Simulation summary

Q: What does r²SCAN+rVV10//rev-vdW-DF2 give for MoF<sub>6</sub> on Mo(111) (remark: the same calculation in rev-vdW-DF2 missed its lab check on binding energies)?
A: The harmonic free energy of adsorption at 10 Pa (200 °C) is -3.05 eV, the harmonic free energy of adsorption at 10 Pa (300 °C) is -2.85 eV and the harmonic free energy of adsorption at 10 Pa (400 °C) is -2.65 eV.

Q: What does rev-vdW-DF2 give for AlHF2 adsorbed on Ir(111) (remark: this method missed its lab check on binding energies; a bond is so stretched that an adsorbate may be little more than its pieces)?
A: The harmonic free energy of adsorption at 10 Pa (200 °C) is -1.32 eV, the harmonic free energy of adsorption at 10 Pa (300 °C) is -1.07 eV and the harmonic free energy of adsorption at 10 Pa (400 °C) is -0.83 eV.

Q: What does rev-vdW-DF2 give for N(CH3)3 adsorbed on Al-terminated γ-TiAl(110) (remark: this method missed its lab check on binding energies)?
A: The harmonic free energy of adsorption at 10 Pa (200 °C) is 0.22 eV, the harmonic free energy of adsorption at 10 Pa (300 °C) is 0.47 eV and the harmonic free energy of adsorption at 10 Pa (400 °C) is 0.72 eV.

Task: estimate the rev-vdW-DF2 result for MoOCl<sub>3</sub>* on tetragonal MoSi<sub>2</sub>(110) (Mo/Si termination) (remark: this method missed its lab check on binding energies).
Answer: harmonic free energy of adsorption at 10 Pa (200 °C) -3.07 eV, harmonic free energy of adsorption at 10 Pa (300 °C) -2.75 eV and harmonic free energy of adsorption at 10 Pa (400 °C) -2.44 eV

Q: What does rev-vdW-DF2 give for an adsorbed I atom on the Si-terminated IrSi(011) surface (axes b < a < c) (remark: this method missed its lab check on binding energies)?
A: The harmonic free energy of adsorption at 10 Pa (200 °C) is -1.57 eV, the harmonic free energy of adsorption at 10 Pa (300 °C) is -1.36 eV and the harmonic free energy of adsorption at 10 Pa (400 °C) is -1.16 eV.

Task: estimate the RPBE//rev-vdW-DF2 result for TiI₃ adsorbed on the silicon-terminated (021) face of the C49 polymorph of TiSi₂ (a axis shortest, b axis longest) (remark: the same calculation in rev-vdW-DF2 missed its lab check on binding energies).
Answer: harmonic free energy of adsorption at 10 Pa (200 °C) 0.13 eV, harmonic free energy of adsorption at 10 Pa (300 °C) 0.41 eV and harmonic free energy of adsorption at 10 Pa (400 °C) 0.70 eV

Q: What does RPBE//rev-vdW-DF2 give for HCHO on Ru(10-11) (remark: the same calculation in rev-vdW-DF2 missed its lab check on binding energies)?
A: The harmonic free energy of adsorption at 10 Pa (200 °C) is 0.23 eV, the harmonic free energy of adsorption at 10 Pa (300 °C) is 0.50 eV and the harmonic free energy of adsorption at 10 Pa (400 °C) is 0.76 eV.

Task: estimate the r²SCAN+rVV10//rev-vdW-DF2 result for NiCp(NO) adsorbed on Ni-terminated δ-Ni2Si(100) (axes b < a < c) (remark: the same calculation in rev-vdW-DF2 missed its lab check on binding energies).
Answer: harmonic free energy of adsorption at 10 Pa (200 °C) -1.95 eV, harmonic free energy of adsorption at 10 Pa (300 °C) -1.67 eV and harmonic free energy of adsorption at 10 Pa (400 °C) -1.40 eV